Task: estimate the MS-PBEl result for PtSn<sub>4</sub> (Ccce, No. 68) (+1% uniaxial strain along [100], other dimensions held).
Answer: density of states within about 0.2 eV of the Fermi energy 0.310 states/eV per atom

Task: estimate the DFT-PBEsol result for CaCu5As4 (P-3m1).
Answer: density of states within about 0.2 eV of the Fermi energy 0.404 states/eV per atom

Task: estimate the SCAN+rVV10 result for GaMnO<sub>3</sub> (P6<sub>3</sub>/mmc, No. 194).
Answer: density of states within about 0.2 eV of the Fermi energy 0.236 states/eV per atom, spin polarization around the Fermi energy 100 % and largest atomic spin magnetic moment 3.902 μ_B

Q: What does BEEF-vdW give for Fe2Ni (Immm) (+1% biaxial strain in the (010) plane)?
A: The density of states within about 0.2 eV of the Fermi energy is 0.785 states/eV per atom, the average v<sub>F</sub> is 3.217 10⁵ m/s, the spin polarization around the Fermi energy is -62.87 % and the largest atomic spin magnetic moment is 2.582 μ_B.

Q: What does DFT-r2SCAN give for ordered Hf<sub>0.5</sub>Zr<sub>1.5</sub>NiGeSi (Cm, No. 8) (at 2.5 GPa)?
A: The density of states within about 0.2 eV of the Fermi energy is 0.539 states/eV per atom.

Q: What does DFT-PBEsol give for Cu<sub>4</sub>LaMg<sub>2</sub>Sm (P-6m2, No. 187) (-0.5% uniaxial strain along [0001]) (remark: doubtful)?
A: The density of states within about 0.2 eV of the Fermi energy is 1.690 states/eV per atom.

Q: What does DFT (LDA) give for Pd<sub>5</sub>Sr (F-43m, No. 216)?
A: The density of states within about 0.2 eV of the Fermi energy is 0.770 states/eV per atom.

Task: estimate the DFT-PBEsol result for CdIn<sub>6</sub>Sr<sub>2</sub> (P-3m1, No. 164).
Answer: density of states within about 0.2 eV of the Fermi energy 0.437 states/eV per atom

Task: estimate the DFT-r2SCAN result for CrMoPt<sub>6</sub> (P-6m2, No. 187) (remark: doubtful: two programs disagree under PBEsol).
Answer: density of states within about 0.2 eV of the Fermi energy 1.060 states/eV per atom

Q: What does MS0 give for Na4Si3Ge (Pmm2) (on the lattice of Na4Ga3Ge)?
A: The density of states within about 0.2 eV of the Fermi energy is 0.335 states/eV per atom.

Task: estimate the DFT (LDA) result for CoCr<sub>2</sub>NiRh<sub>2</sub> (Pm, No. 6).
Answer: density of states within about 0.2 eV of the Fermi energy 1.135 states/eV per atom

Q: What does DFT-r2SCAN give for MgHfZrAg (P4mm)?
A: The density of states within about 0.2 eV of the Fermi energy is 0.383 states/eV per atom and the average v<sub>F</sub> is 5.075 10⁵ m/s.

Q: What does DFT (LDA) give for NaGaBi (C2/m)?
A: The density of states within about 0.2 eV of the Fermi energy is 0.128 states/eV per atom.

Task: estimate the DFT (LDA) result for Pd<sub>3</sub>Ru (Pm-3m, No. 221) (on the lattice of FePd3).
Answer: density of states within about 0.2 eV of the Fermi energy 1.564 states/eV per atom

Q: What does LAK give for RhTa (Pm-3m, No. 221)?
A: The density of states within about 0.2 eV of the Fermi energy is 1.356 states/eV per atom and the average v<sub>F</sub> is 4.400 10⁵ m/s.

Q: What does vdW-DF2 give for AgRu (R-3m, No. 166)?
A: The density of states within about 0.2 eV of the Fermi energy is 1.659 states/eV per atom, the average v<sub>F</sub> is 3.029 10⁵ m/s and the total energy with respect to the P4/mmm structure is -73.23 meV/atom.